YPaAl2C3 in P2_1/m | DFT-r2SCAN | magnetic moment 0.0 μB per atom
K4TiSe4 in Pnma | DFT-HSE06 | calculated VBM–CBM gap 3.2 eV